Calculated properties

## AsCo3P in P21/m, no. 11
r2SCAN+rVV10 results
V/N: 13.2 Å³/atom

## CaPd2O2(SeO4) in P-1
DFT (r2SCAN) results
formation energy from the elements: -1.24 eV atom⁻¹

## Mn3Ni24Si5 in Pm-3m, no. 221, (1 1 1) face
DFT (r2SCAN) results
surface formation energy: 2.02 J m⁻²

## K2CoN in I4/mcm
DFT (r2SCAN) results
mass per unit volume: 2.29 g/cm³
ΔE vs. competing phases: 54 meV/atom
cohesion energy: 2.83 eV atom⁻¹

## AlAs2Ti in Pnma, no. 62
r2SCAN+rVV10 results
theoretical bandgap: 0.00 eV

## Be2O7SiY2 in P-421m, no. 113
diffusion Monte Carlo on cohesion (with LDA's fixed nodes, against r2SCAN) results
DMC correction to the cohesive energy: 0.03 eV atom⁻¹

## Cr4Li27N16 in I-43m, no. 217, double counting: fixed, bands: r2scan, kelvin: 600
r2SCAN+DMFT at 600 K with a fixed double counting results
smaller of the magnetic-ion shares of the valence and conduction band edge states in DMFT, taken as 0 when no gap exists or a wide band sets it: 0.00 %

## LiHgPb2 in Cmmm
DFT (r2SCAN) results
V/N: 24.7 Å³/atom